With r²SCAN, we obtain for Ba4Cu3Al [Pmm2] a Bader volume averaged over Ba sites of 34.2 Å3, a Bader volume averaged over Cu sites of 31.6 Å3 and a Bader volume averaged over Al sites of 32.8 Å3. With r²SCAN, we obtain for ZnGa3Al2 [P-1, no. 2] a volume of 16.8 Å³ per atom. Calculations on K2ThBr8 [C2/m] with r2SCAN+rVV10 shifted to the HSE06 gap yield a refractive index extrapolated to infinite wavelength of 1.85, an ε_inf of 3.41, a refractive index n (λ = 589 nm) of 1.94, a birefringence Δn at long wavelengths of 0.455, a 589 nm birefringence of 0.603 and a photon energy at which the direct absorption coefficient reaches 1 μm⁻¹ of 3.67 eV. Calculations on LaMgGeH [P4/nmm, no. 129] with r²SCAN yield an ε_2 at 3 eV excluding the intraband (Drude) term of 18 and an ε_2 at 5 eV excluding the intraband (Drude) term of 7.5. With r²SCAN, we obtain for Ni2AuIn [Fm-3m, no. 225] a mass per unit volume of 12.4 g/cm^3. Calculations on C8H12FeKN8 [C2/c, no. 15] with r2SCAN+rVV10 yield a linear pressure coefficient of E_g of -49.6 meV/GPa, a computed bandgap volume deformation potential α_V of 0.67 eV, a computed direct band gap deformation potential ∂E_g,dir/∂ln V of 0.67 eV and a bulk modulus B of 13.5 GPa. With r²SCAN, we obtain for CeZn3As3 [Ama2, no. 40] an electron band mass of 0.64 m_0. Calculations on Y5Os4Ge10 [P4/mbm] with r²SCAN yield a number of electrons in occupied 4d states per Y atom of 2.1, a centroid of the occupied Y 4d PDOS (E_F = 0) of -2.74 eV, a number of electrons in occupied 5d states per Os atom of 7.2, a centroid of the occupied Os 5d PDOS (E_F = 0) of -2.59 eV, a number of electrons in occupied 4s states per Ge atom of 1.4 and a centroid of the occupied Ge 4s PDOS (E_F = 0) of -8.90 eV. Calculations on barium holmium tantalate (Ba2HoTaO6) [Fm-3m, no. 225] with r²SCAN yield a position of the highest-frequency peak in the oxygen NQR spectrum of 0.160 MHz. Calculations on CsRhPbH6 [P3m1, no. 156] with r2SCAN + SOC yield a r2SCAN+SOC band gap of 2.10 eV. With r2SCAN + SOC, we obtain for CsLaGe2Br8 [P-1] a spin splitting of the valence band of 0.00 meV, a valence-band spin-splitting strength α_v of 0.00 eV Å, a spin-splitting energy ΔE (CB) of 0.00 meV and a conduction-band spin-splitting coefficient α of 0.00 eV Å. With r2SCAN+U shifted to the HSE06 gap, we obtain for CaMo2O4 [Fd-3m] a refractive index extrapolated to infinite wavelength of 2.13, an ε_inf of 4.52, a refractive index n (λ = 589 nm) of 2.20, a ν_d of 21, a photon energy at which the direct absorption coefficient reaches 1 μm⁻¹ of 3.47 eV and a computed offset of the absorption onset above the band gap of 0.54 eV. With r²SCAN, we obtain for Rh5CuZn6 [Immm, no. 71] a computed band gap E_g of 0.00 eV. Calculations on Sr3ZnRhO6 [R-3c, no. 167] with r²SCAN yield an unsigned quadrupole coupling constant (QCC) of Zn of 10.4 MHz, a position of the highest-frequency peak in the zinc NQR spectrum of 3.13 MHz, an electric field gradient (EFG) V_zz at rhodium nuclei of -8.00 ×10²¹ V/m², an asymmetry parameter η of the Rh EFG tensor of 0.00, an electric field gradient (EFG) V_zz at oxygen nuclei of 6.38 ×10²¹ V/m² and an asymmetry parameter η of the O EFG tensor of 0.53. Calculations on AuAlAt4 [I-4, no. 82] with r²SCAN yield a r2SCAN band gap without spin-orbit coupling of 1.84 eV. With r²SCAN, we obtain for Ni8SbAs2 [C2/m] an electric field gradient (EFG) V_zz at antimony nuclei of 13.6 ×10²¹ V/m², an asymmetry parameter η of the Sb EFG tensor of 0.40, an unsigned quadrupole coupling constant (QCC) of Sb of 179 MHz, a position of the highest-frequency peak in the antimony NQR spectrum of 52.1 MHz, an electric field gradient (EFG) V_zz at arsenic nuclei of -9.90 ×10²¹ V/m² and an asymmetry parameter η of the As EFG tensor of 0.60. With r²SCAN, we obtain for Pt2Ge5 [C2/c] a volume-normalized absorption cross section of a small nanosphere in water (400–700 nm) of 9.6 μm²/μm³ and a volume-normalized absorption cross section of a small nanosphere in water (700–1350 nm) of 3.6 μm²/μm³. Calculations on Ca3Rh2Bi4 [C2/m, no. 12] with r2SCAN+rVV10 yield a d_NN(Rh–Bi) of 2.68 Å, a d_NN(Ca–Rh) of 2.99 Å and a d_NN(Ca–Bi) of 3.24 Å. Calculations on Sr3Ag2Sn3 [Cmcm, no. 63] with r²SCAN yield an avg. Bader charge (Sr) of 1.36 e, an avg. Bader charge (Ag) of -0.69 e and an avg. Bader charge (Sn) of -0.90 e. Calculations on MnRhAs6 [C2/m, no. 12] with r²SCAN yield a net spin moment of 0.00 μ_B/atom. Calculations on Cs2Rb4Zn2O5 [C2/m, no. 12] with r²SCAN yield a formation enthalpy of -1.38 eV per atom. Calculations on Ca2TeF2 [I4/mmm, no. 139] with r²SCAN yield a shear elastic modulus of 31.4 GPa, a modulus of elasticity of 80.1 GPa, a Poisson's ratio (μ) of 0.28, a mass per unit volume of 4.18 g/cm^3, a bulk modulus B of 59.3 GPa and an elastic anisotropy index Aᵁ of 0.51. With r²SCAN, we obtain for La10GaSi5 [C2, no. 5] a Si–Si nearest-neighbor distance of 2.56 Å, a d_NN(Ga–Si) of 2.64 Å and a d_NN(La–Si) of 3.12 Å. Calculations on LuSI [Pmmn, no. 59] with r2SCAN+rVV10 yield a hole effective mass along the a axis of 0.30 m_0, a c-axis hole mass m_h,c of 1.2 m_0 and a b-axis hole effective mass of 1.2 m_0.